Calculated properties

According to r2SCAN with HSE06 band edges, Nb substituting for Zr (Nb_{Zr}) in O7P2Zr (Pnnm) (remark: The perfect crystal gains by a distortion that a defect or a carrier set off in another calculation, so it is probably unstable at 0 K, and these numbers are for the undistorted form) has a donor level (+/0) above E_v of 3.91 eV, a donor level (+/0) below E_c of 2.16 eV, an acceptor level (0/-) above E_v of 5.15 eV and an acceptor level (0/-) below E_c of 0.92 eV.
According to HSE06, Te substituting for Sb (Te_{Sb}) in O2Sb2Se3Sr2 (C2/m) (remark: By its imaginary polar vibration the perfect crystal would distort at 0 K, and these numbers are for the undistorted form) has a transition level (+/-) above E_v of 0.40 eV and a transition level (+/-) below E_c of 0.76 eV.
According to DD-RSH-CAM, F substituting for Se (F_{Se}) in orthorhombic Sb2Se3 (Pnma) (4c site (0.24, 0.25, 0.23)) (remark: The perfect crystal gains by a distortion that a defect or a carrier set off in another calculation, so it is probably unstable at 0 K, and these numbers are for the undistorted form) has a transition level (+/-) above E_v of 0.70 eV and a transition level (+/-) below E_c of 0.28 eV.
At the HSE06 level, a Te vacancy defect (Vac_{Te}) in double perovskite Ba2CaO6Te shows a transition level (4+/3+) above E_v of 0.17 eV and a transition level (4+/3+) below E_c of 5.06 eV.
At the HSE06 level, interstitial As in Ga8As7P (F-43m) shows a donor level (+/0) above E_v of 0.37 eV and a donor level (+/0) below E_c of 1.13 eV.
According to r2SCAN with HSE06 band edges, Fe substituting for Zn (Fe_{Zn}) in N3TaZn2 (Cmc2_1) has a double donor level (2+/+) above E_v of 0.11 eV.
At the HSE06 level, In on the Sc site (In_{Sc}) in In3Sc3Se8Zr (R-3m) shows an acceptor level (0/-) above E_v of 0.12 eV and an acceptor level (0/-) below E_c of 0.17 eV.
At the r2SCAN with HSE06 band edges level, Ti substituting for Ta (Ti_{Ta}) in lithiowodginite (LiO8Ta3) (on the 8f position with (x, y, z) = (0.24, 0.09, 0.75)) shows a double donor level (2+/+) above E_v of 0.85 eV.
At the HSE06 level, Se vacancy in BiInSe3 (R3m) (site 3a at 0 0 0.82) (remark: further charges may be stable) shows a transition level (2+/0) above E_v of 0.96 eV and a transition level (2+/0) below E_c of 0.26 eV.
At the HSE06 level, a native Tl interstitial (Tl_{i}) in DySe2Tl (R-3m) (remark: further charges may be stable; 4f levels left out) shows a donor level (+/0) above E_v of 0.99 eV, a donor level (+/0) below E_c of 0.71 eV, an acceptor level (0/-) above E_v of 1.24 eV and an acceptor level (0/-) below E_c of 0.46 eV.
At the HSE06 level, H in an interstitial position (H_{i}) in stannite-type CdCu2S4Sn (remark: further charges may be stable) shows a transition level (+/-) above E_v of 1.10 eV and a transition level (+/-) below E_c of 0.10 eV.
According to HSE06, interstitial H in ullmannite-type IrSbSe (P213) has a transition level (+/-) above E_v of 1.47 eV and a transition level (+/-) below E_c of 0.43 eV.
At the HSE06 level, Si substituting for P (Si_{P}) in α-FeP4 (P2_1/c) (Wyckoff 4e, x = 0.49, y = 0.22, z = 0.97) shows an acceptor level (0/-) above E_v of 0.78 eV and an acceptor level (0/-) below E_c of 1.27 eV.
According to HSE06, Co substituting for Cd (Co_{Cd}) in Cd5OS4 (I-4m2) (Wyckoff 4e, x = 0, y = 0, z = 0.22) has a donor level (+/0) above E_v of 0.59 eV and a donor level (+/0) below E_c of 1.15 eV.
According to r2SCAN with HSE06 band edges, a native O interstitial (O_{i}) in natrotantite (Na2O11Ta4) (remark: further charges may be stable) has a triple donor level (3+/2+) above E_v of 0.71 eV.
According to HSE06, a Si vacancy defect (Vac_{Si}) in Ca2O10Si2TiZr (P-1) (remark: further charges may be stable) has a transition level (0/2-) above E_v of 2.25 eV and a transition level (0/2-) below E_c of 2.76 eV.